{"formula": "3C-SiC", "case": "point defect H_i, net spin 1 μB at charge 0 and 0 μB at charge -1, in a metastable form at charge 0", "xc": "DD-r²SCAN + one-dimensional multiphonon theory with HSE06 coupling", "remark": "one charge is never the lowest (negative U); from an extrapolated curve; other routes probably dominate; such values missed their lab check badly, and real capture can be far faster", "hole capture cross-section σp at 300 K via direct multiphonon emission, defect charge q = -1 before capture [cm²]": 2.7e-21}
{"formula": "α-Al2O3", "case": "V_O-C_Al, net spin 1 μB at charge +2 and 0 μB at charge +1", "xc": "r²SCAN + one-dimensional multiphonon theory with HSE06 coupling", "remark": "one charge is never the lowest (negative U); a lower electronic state was found; one vibration describes it poorly; such values missed their lab check badly, and real capture can be far faster", "hole capture cross-section σp at 300 K via direct multiphonon emission, defect charge q = +1 before capture [cm²]": 1.1e-18}
{"formula": "w-AlN", "case": "V_Al-Sc_Al, net spin 3 μB at charge 0 and 2 μB at charge -1", "xc": "HISS + one-dimensional multiphonon theory with HSE06 coupling", "remark": "the spin is unsure; the carrier changes its orbital on the way; from an extrapolated curve; other routes probably dominate; depends on where the coupling is taken; such values missed their lab check badly, and real capture can be far faster", "hole capture cross-section σp at 300 K via direct multiphonon emission, defect charge q = -1 before capture [cm²]": 4.1e-18}